polar orthorhombic HfO2 (space group Pca21, orthorhombic), (Sr_Hf–H_i) defect complex, charge -3, C1 symmetry, local vibrational mode: the highest of 3 | r²SCAN | kinetic energy distribution (KED) fraction for the H atom in the defect 0.98
Ga1 P1, (N_P–Si_Ga) defect complex, charge -1, Cs symmetry, local vibrational mode: the highest of 8, shared by the defect's N and Si | r²SCAN | kinetic energy distribution (KED) fraction for the N atom in the defect 0.76 | kinetic energy distribution (KED) fraction for the Si atom in the defect 0.23 | angle of the mode eigenvector to a ⟨100⟩ axis at the defect's nitrogen atom 9 degrees
Ga1 N1, (Mn_Ga–Be_i) defect complex, charge +1, Cs symmetry, local vibrational mode: the 5th highest of 7, in a phonon gap | r²SCAN | kinetic energy distribution (KED) fraction for one gallium atom 2.62 Å from the defect's beryllium 0.02 | polar angle θ of the displacement relative to c (defect Be) 9 degrees
As1 Ga1, (Mg_Ga–O_As) defect complex, charge 0, Cs symmetry, local vibrational mode: the 2nd highest of 4 | r²SCAN | kinetic energy distribution (KED) fraction for the O atom in the defect 0.92 | fraction of the mode's kinetic energy on a Ga atom 1.97 Å from the defect's O atom (larger fraction of 2 such atoms) 0.03 | lesser of the fractional contributions to the mode kinetic energy from the 2 Ga neighbours 1.97 Å away from the O of the defect 0.03 | angle of the mode eigenvector to a ⟨110⟩ axis at the defect's oxygen atom 1 degrees